DFT results

formula & space group & theory & remark & formation energy referenced to the R$\bar{3}$m phases of InAl$_{2}$C and InAl$_{2}$B [meV atom⁻¹] \\
\hline
In$_{3}$Al$_{6}$BC$_{2}$ & C2/m & LDA & doubtful: it includes the strain energy of another functional's geometry & 1.477 \\